We ran r2SCAN on GdCoSi2 (space group Cmcm, no. 63) and found that its E_form is -0.72 eV/atom.

When Ti3V2Si3 (space group P63/mcm, no. 193) is calculated with PBEsol, the E_form is -0.81 eV/atom.

When B1 BaS is calculated with r2SCAN, the E_form is -2.43 eV/atom. Experiment gives it a formation enthalpy of -111.2 kcal/mol (291 K).

When Pb6GeO8 (space group F-43m, no. 216) is calculated with r2SCAN+rVV10, the E_form is -1.39 eV/atom.

When RaPb7Zr4Ti4O24 (space group Fmm2, no. 42) is calculated with r2SCANh, the E_form is -2.72 eV/atom.

We ran HSEsol on AgMg15Si16O48 (space group Cmm2, no. 35) and found that its E_form is -2.72 eV/atom.

We ran HSE06+D3 on chalcopyrite ZnSnAs2 (space group I-42d, no. 122) and found that its E_form is -0.22 eV/atom. When ZnSnAs2 (I-42d) is measured, the formation enthalpy is -58.6 kJ/mol.

When Ni2PtSi (space group I4/mcm, no. 140) is calculated with r2SCAN, the E_form is -0.49 eV/atom.

We ran r2SCAN on Hf4PbC3 (space group P63/mmc) and found that its E_form is -0.93 eV/atom.

We ran r2SCAN+rVV10 on Sb3Te4 (space group R-3m, no. 166) and found that its E_form is -0.06 eV/atom.

We ran r2SCAN on Th2Ru12As7 (space group P-6, no. 174) and found that its E_form is -0.50 eV/atom.

When Pr2NBr2Cl (space group Ibam, no. 72) is calculated with r2SCAN+rVV10, the E_form is -2.24 eV/atom.

We ran r2SCAN+rVV10 on TiRh2Cu (space group P4/mmm, no. 123) and found that its E_form is -0.58 eV/atom.

We ran r2SCAN+D4 on rhombohedral GeSb2Te4 and found that its E_form is -0.10 eV/atom. As measured, it has a formation enthalpy of -79.14 kJ/mol (layered tetradymite-like, 298 K, silver-saturated, extrapolated from 455-505 K, EMF of galvanic cells).

When MgAuZn2 (space group P63mc, no. 186) is calculated with PBEsol, the E_form is -0.32 eV/atom.

When LaOS (space group Cmce, no. 64) is calculated with r2SCAN+rVV10, the E_form is -2.94 eV/atom.